r2SCAN+D4 run on tantalum disulfide (TaS₂) [P6₃mc] finished: formation energy from the elements = -1.2 eV per atom; vs lab value: TaS2 (hexagonal): formation enthalpy = -354 kJ/mol (298 K)
r²SCAN run on ErOs₃B₂ [P6/mmm] finished: formation energy from the elements = -0.4 eV per atom
r²SCAN run on NaCa₂PdH₅ [I4/mcm] finished: formation energy from the elements = -0.5 eV per atom
r2SCAN+rVV10 run on nickel disulfide (NiS₂) [C2/c] finished: formation energy from the elements = -0.3 eV per atom; vs lab value: NiS2 (Pa-3): formation enthalpy = -131.4 kJ/mol (298 K)